First-principles data

Task: estimate the r²SCAN with HSE06's shift result for amorphous Sb38Ge30Te21Se11 (remark: a learned potential made the glass).
Answer: refractive index at 1550 nm 5.089

Q: What does r²SCAN with HSE06's shift give for amorphous As26Ag23Se51 (remark: a learned potential made the glass)?
A: The refractive index at 1550 nm is 3.560.

Task: estimate the r²SCAN with HSE06's shift result for amorphous Ga20Ge9Se40Te31 (remark: a learned potential made the glass).
Answer: refractive index at 1550 nm 3.198

Task: estimate the r²SCAN with HSE06's shift result for amorphous As21Ga19S60 (remark: a learned potential made the glass).
Answer: refractive index at 1550 nm 2.397

Task: estimate the r²SCAN with HSE06's shift result for amorphous Te55As24Se21 (remark: a learned potential made the glass).
Answer: refractive index at 1550 nm 4.127

Q: What does r²SCAN with HSE06's shift give for amorphous Se67As28Ge5 (remark: a learned potential made the glass)?
A: The refractive index at 1550 nm is 2.738.

Task: estimate the r²SCAN with HSE06's shift result for amorphous Ge50Te27Ga15Se8 (remark: a learned potential made the glass).
Answer: refractive index at 1550 nm 4.369

Q: What does r²SCAN with HSE06's shift give for amorphous Se57Si43 (remark: a learned potential made the glass)?
A: The refractive index at 1550 nm is 2.308.